| Formula | Space group | Case | Method | Result |
|---|---|---|---|---|
| MgZn3O4 | I-42m | +0.75% biaxial strain in the (100) plane | PBE | lattice constant c 9.309 Å; density 4.771 g/cm³; mean distance to the nearest neighbour 1.995 Å; shortest distance from O to its first shell of neighbours 1.986 Å; longest distance from O to its first shell of neighbours 2.010 Å; strain normal to the (100) plane -1.121 % |
| In₂GaAlSe₆ | Cm | - | r2SCAN | formation energy -0.70 eV per atom |